DFT results

crystal	case	theory	remark	¹⁷O quadrupole coupling C_Q (eQV_zz/h) [MHz]	quadrupolar asymmetry
amorphous InGaZnO4 (cooled at 270 K/ps)	O atom (bonded to 3 In and 1 Ga; 2.72 Å from the defect) at an O vacancy holding one H (charge -1; as H on metal; the missing O was bonded to 2 In and 2 Zn; nearest metals Zn at 1.8 Å, In at 2.1 Å, Zn at 2.1 Å, In at 2.4 Å and Ga at 3.3 Å)	DFT (r2SCAN)	such values missed their lab check; a learned potential made the glass; it may ionize in a larger cell; metals trap two of the electrons, and in HSE06 such forms are almost never as stable as charge +1	2.52	0.54